DFT results

## a-SiCN:H with 39 at.% H (modeled as Si₃₆N₂₂C₂₈H₅₄), reaction Si-N + H2O → Si-OH + H-N of one molecule with one Si-N bond, at one 1.79 Å bond picked for a low product, with the attacked Si bonded to 4 N, and the leaving N to 3 Si at angles of 112° and 127° to the bond, in the product
r²SCAN+rVV10 results
remark: the glass is a bond-switching model
d(Si–N) between the attacked and leaving atoms: 3.27 Å
r(Si_attacked–O_molecule): 1.65 Å
O(molecule)–H(transferred) distance: 3.95 Å
distance between the leaving N and the transferred H: 1.01 Å